Simulation summary

amorphous InGaZnO4 (cooled at 3 K/ps), O atom (bonded to 2 In, 1 Ga and 1 Zn; 3.26 Å from the defect) at an O vacancy (charge 0; the missing O was bonded to 1 In, 1 Ga and 2 Zn; nearest metals In at 1.5 Å, Ga at 1.8 Å, Zn at 2.2 Å, Zn at 2.7 Å and Ga at 3.5 Å) by r2SCAN (remark: not checked against measurements; a learned potential made the glass; includes a lasting rearrangement of the glass; with the core hole its sign may differ) => ΔEB(O 1s, initial state) with respect to the pristine-film O average -0.06 eV, ΔEB(O 1s, initial state) with respect to the same site in the defect-free cell 0.14 eV